{"formula": "a-ZrO2/a-Al2O3 interface with a nearby oxygen vacancy", "case": "0.3 Å into the amorphous Al2O3 from interface 2, at a site bonded to 1 Al + 2 Zr", "xc": "HSE06", "remark": "one site in one model; shallow levels aren't counted; the defect moves or rebonds away from this site; a lower structure may be missing", "most stable defect charge state with the Fermi energy at the amorphous ZrO2 valence-band edge [e]": 2, "q(EF = E_CBM), a-ZrO2 [e]": 0.00}
{"formula": "an O vacancy near the interface of amorphous ZrO2 on amorphous SiO2", "case": "2.7 Å into the amorphous ZrO2 from interface 1, at a site bonded to 3 Zr", "xc": "HSE06", "remark": "one site in one model; shallow levels aren't counted; includes a wider rearrangement of the stack; a lower structure may be missing", "most stable defect charge state with the Fermi energy at the amorphous ZrO2 valence-band edge [e]": 2, "q(EF = E_CBM), a-ZrO2 [e]": 0.00}